Calculated properties

r2SCAN meta-GGA gives a neutral Al vacancy (next to 6 Al, 2 Co and 6 Ru) in RuCoAl2 (space group Pmm2) (24-atom cell) a N(E) within ~0.4 eV of EF of 0.708 states/eV per atom. r2SCAN meta-GGA predicts that Hf2ZrFe6Al3 (space group Immm) (remark: doubtful: the cells may be in different spin or electronic states, so their differences needn't come from the stated change) has a N(E) within ~0.4 eV of EF of 0.899 states/eV per atom, a near-EF spin polarization of -40.77 %, a maximum site-projected spin moment of 2.466 μB and an alloy formation enthalpy from the Fm-3m parent compounds HfFe2Al and ZrFe2Al of 0.277 meV atom⁻¹. r2SCAN meta-GGA gives Nb_Rh^0 in Nb3Rh (space group Fm-3m) (32 atoms per supercell) a N(E) within ~0.4 eV of EF of 0.677 states/eV per atom. GGA-PBEsol predicts that Be_Cu in Cu3AsS4 (space group P-43m) (1 out of 12) has a N(E) within ~0.4 eV of EF of 0.370 states/eV per atom. GGA-PBEsol predicts that Sc2N (space group R-3m) has a N(E) within ~0.4 eV of EF of 0.805 states/eV per atom. HSEsol predicts that Y4SnTe4 (space group C2/m) has a N(E) within ~0.4 eV of EF of 0.085 states/eV per atom. r2SCAN meta-GGA gives Sb substituting for Co in MnCo2Al (space group Fm-3m) (1 in 16) a N(E) within ~0.4 eV of EF of 0.555 states/eV per atom, a near-EF spin polarization of 16.31 %, a total spin magnetic moment of the cell of 38.26 μB and a maximum site-projected spin moment of 3.128 μB. r2SCAN meta-GGA gives As_Ge in β-MoGe2 (1 out of 18) a N(E) within ~0.4 eV of EF of 0.222 states/eV per atom. LAK predicts that C_N (next to 3 In and 3 Nb) in In2TaNbN4 (space group P-6m2) (dopant: C, 6.25%) has a N(E) within ~0.4 eV of EF of 0.157 states/eV per atom. r2SCAN meta-GGA gives Tl substituting for Ga in Ti2GaC MAX phase (space group P63/mmc) (1 in 8) a N(E) within ~0.4 eV of EF of 0.355 states/eV per atom. r2SCAN-L gives Nb10Si7 (space group P-31m) a N(E) within ~0.4 eV of EF of 0.499 states/eV per atom. r2SCAN+D3(BJ) gives 1T-PdSe2 (space group P-3m1) a N(E) within ~0.4 eV of EF of 0.370 states/eV per atom. r2SCAN+rVV10+SOC gives Ag_Pd (4-fold site) in MgLa2Pd3As4 (space group C222) (1 out of 9) a N(E) within ~0.4 eV of EF of 0.287 states/eV per atom. SG4 predicts that a neutral Zr-on-Cu antisite in ZrCuAl2 (space group P4/mmm) (32-atom cell) has a N(E) within ~0.4 eV of EF of 0.389 states/eV per atom. r2SCAN meta-GGA predicts that VHf2NbC4 (space group P-1) has a N(E) within ~0.4 eV of EF of 0.372 states/eV per atom. MVS predicts that Pb_Rh in L12 TaRh3 (space group Pm-3m) (1 out of 24) has a N(E) within ~0.4 eV of EF of 0.601 states/eV per atom. GGA-PBEsol gives RbK5AsBi (space group P-6m2) a N(E) within ~0.4 eV of EF of 0.631 states/eV per atom and an alloy formation enthalpy from the P-6m2 parent compounds K6AsBi and Rb6AsBi of 16.4 meV atom⁻¹. v2-sregTM predicts that Y8P4Se3 (space group C2/m) has a N(E) within ~0.4 eV of EF of 0.366 states/eV per atom. GFN1-xTB (tight binding) gives Al substituting for Ge (site 1 of 5) in Ge7C (space group Pmm2) (1 in 56) a N(E) within ~0.4 eV of EF of 0.132 states/eV per atom. LDA (VWN) predicts that 1T-ZrTe2 has a N(E) within ~0.4 eV of EF of 0.320 states/eV per atom. DFT-LDA gives W_Ta in TiTa2Ru6Al3 (space group P-3m1) (dopant: W, 25%) a N(E) within ~0.4 eV of EF of 0.362 states/eV per atom. GGA-PBEsol predicts that Mg_Rh in Ti2Rh (space group I4/mmm) (1 out of 9) has a N(E) within ~0.4 eV of EF of 0.671 states/eV per atom. r2SCAN meta-GGA predicts that V_Sr^0 (16-fold site) in Sr3Zn2Al7 (space group C2/m) (36 atoms per supercell) has a N(E) within ~0.4 eV of EF of 0.353 states/eV per atom. GGA-PBEsol gives Gd2CuPtAl8Ge4 (space group C2/m) a N(E) within ~0.4 eV of EF of 0.440 states/eV per atom, a near-EF spin polarization of -50.80 %, a highest Gamma-point phonon wavenumber of the calculated cell of 353.4 1/cm, a maximum site-projected spin moment of 6.962 μB and an alloy formation enthalpy from the R-3m parent compounds GdPtAl4Ge2 and GdCuAl4Ge2 of -2.958 meV atom⁻¹.